Simulation summary

Q: What does harmonic transition-state theory on RPBE//rev-vdW-DF2 give for the reaction Mo(PhMe)2* → Mo(PhMe)* + PhMe* on Mo(110) precovered with 9.1 O per nm² (1.75 nm² cell) (remark: the barrier may be too high, as the path starts above the reactants' lowest state; the path may rise further; any barrier to entering the layer is left out; only an estimate, as no saddle converged; may be too fast, as any rise to the separated fragments isn't counted)?
A: The log10 of the probability of reaction per impinging gas molecule at 300 °C, provided the layer does not block it is -28.9.

Task: estimate the DFT (r2SCAN) result for the substitutional Mn-Si pair (both on Cu sites) in copper (Cu) (space group Fm3̄m, No. 225) (108-site supercell, 2.60 Å apart, on lattice sites 2.53 Å apart, sharing 4 host neighbours).
Answer: atomic magnetic moment of manganese 3.84 Bohr magnetons and atomic magnetic moment of silicon 0.02 Bohr magnetons

Q: What does DFT (r2SCAN) give for the nearest metal to an H on metal at an O vacancy holding two H (charge 0) in amorphous 1:3:2 indium-gallium-zinc oxide (remark: such values missed their lab check; a learned potential made the glass)?
A: The mean absolute ⁶⁷Zn quadrupolar coupling constant C_Q over 4 sites where that atom is Zn is 20.4 MHz, the 4-site minimum of the magnitude of C_Q = eQV_zz/h for Zn-67 where the atom in question is Zn is 9.5 MHz, the largest absolute ⁶⁷Zn quadrupole coupling constant C_Q among 4 sites occupied by Zn is 38.1 MHz and the ⁶⁷Zn NQCC (C_Q) magnitude scatter (1σ, N = 4 Zn sites) is 12.9 MHz.

Q: What does r2SCAN+rVV10//rev-vdW-DF2 give for the reaction AlH3(N(CH3)3)* → AlH2(N(CH3)3)* + H* on Al/Ni-terminated NiAl(110) precovered with 3.0 (EtCp) per nm² (1.64 nm² cell) (remark: the same calculation in rev-vdW-DF2 missed its lab check on clean surfaces' barriers)?
A: The energy barrier for the surface reaction from the adsorbed initial state is 0.18 eV.

Q: What does PBEsol ΔSCF on r2SCAN+rVV10 geometries give for a C atom (in a molecule with no bond to the surface; bonded to H, 2 C and Ir; C-C 1.43 Å, C-Ir 2.27 Å; one of 4 alike) of intact adsorbed (1,5-cyclooctadiene)(ethylcyclopentadienyl)iridium on (101) surface of α-cristobalite SiO₂ with a single-silanol density of 4.9 nm⁻² (coverage 0.61 per nm²) (remark: its lab check passed, but had no case like this)?
A: The E_B(C 1s) (adsorbate-free surface E_vac = 0, calibrated to one experimental line) is 290.20 eV.

Q: What does DFT (r2SCAN) give for the V_Al-Zn_Al associate in aluminum nitride (AlN) (net spin 2 μB at charge 0 and 3 μB at charge -1) (remark: the spin is unsure; may be a broken-symmetry spin state; such values missed their lab check)?
A: The Franck–Condon shift d_FC in charge state 0, from the geometry of charge state -1 is 0.40 eV, the S (q = 0, from the q = -1 geometry) is 5.8, the accepting-mode phonon energy ħΩ for charge state 0, along the 0/-1 configuration coordinate is 51 meV, the Franck–Condon shift d_FC in charge state -1, from the geometry of charge state 0 is 0.41 eV, the S (q = -1, from the q = 0 geometry) is 5.9 and the accepting-mode phonon energy ħΩ for charge state -1, along the 0/-1 configuration coordinate is 51 meV.

Q: What does ωB97M-V//ωB97X-D3(BJ) give for the protonolysis reaction SiF₄(g) + CH₃SH(g) → SiF₃SCH₃(g) + HF(g)?
A: The ratio of the Eckart tunneling-corrected to the uncorrected rate constant for the highest TS at 100 °C is 1.8, the ratio of the Eckart tunneling-corrected to the uncorrected rate constant for the highest TS at 200 °C is 1.4, the ratio of the Eckart tunneling-corrected to the uncorrected rate constant for the highest TS at 300 °C is 1.3 and the ratio of the Eckart tunneling-corrected to the uncorrected rate constant for the highest TS at 400 °C is 1.2.

Q: What does r2SCAN on HSE06 geometries give for the N_O-Ca_Al associate in corundum (aluminum oxide) (charge -1, spin 1/2, about C1 symmetry)?
A: The total aluminum spin population is 0.00 electrons, the total calcium spin population is 0.03 electrons, the total nitrogen spin population is 0.84 electrons and the total oxygen spin population is 0.13 electrons.

Task: estimate the DFT (r2SCAN) result for missing Al atom near the interface of an Al₂O₃ film on Al₀.₂₅Ga₀.₇₅N(0001) (3.4 Å into the Al0.25Ga0.75N from interface 1, the Ga face, (0001), of Al0.25Ga0.75N against Al2O3, at a site bonded to 4 N) (remark: one site in one model; shallow levels aren't counted; the defect moves or rebonds away from this site; a broken-symmetry spin state).
Answer: thermodynamically stable charge state for E_F at the Al₀.₂₅Ga₀.₇₅N valence band maximum 3 e and stable defect charge state at E_F = E_C of Al₀.₂₅Ga₀.₇₅N -3 e

Task: estimate the r2SCAN on HSE06 geometries result for the Sr_Hf-N_O associate in HZO (HfZrO₄) (space group Pc, No. 7) (polar orthorhombic phase, Hf and Zr in alternate (001) planes, charge 0, spin 1/2, on the O site with 2 Hf and 1 Zr at a mean 2.11 Å, about C1 symmetry, nucleus: Hf with 7 O at 1.99 to 2.64 Å and 1 N at 2.17 Å, 2.17 Å from the atom with the most spin).
Answer: net spin within the atom's Voronoi cell -0.004 electrons

Q: What does PBE0-D3(BJ)/SMD//B3LYP-D4 with no outer waters give for the aqueous conversion of [Pb(SO4)(OH)(H2O)]⁻ (distorted trigonal pyramidal, singlet, ligand bound by 1 sulfuryl O) to [Pb(SO4)(OH)]⁻ (trigonal pyramidal, singlet, ligand bound by 2 sulfuryl O) (balanced by liquid water; ligand, in any protonation state: sulfate) (remark: not checked against measurements)?
A: The standard Gibbs free energy change at 25 °C is -2.3 kJ/mol.

Task: estimate the DFT (r2SCAN) result for P42/mnm SnO₂ containing 5.7×10²⁰ I atoms/cm³ in place of 1.04% of the O atoms (periodic array of neutral dopants, at the undoped r2SCAN lattice, site symmetry m, no spin-orbit coupling) (remark: the same calculation in HSE06 missed its lab check; another form is close in energy, and other methods may prefer it).
Answer: calculated band gap change of the undoped host at the same electron concentration in a jellium background -0.003 eV, optical band gap widening (undoped host, same electron concentration, jellium background) 1.026 eV, optical effective mass of the undoped host with the same number of electrons added in a jellium background 0.344 m_0 and unscreened Drude plasma energy with the dopants replaced by jellium at the same free-electron density 1.52 eV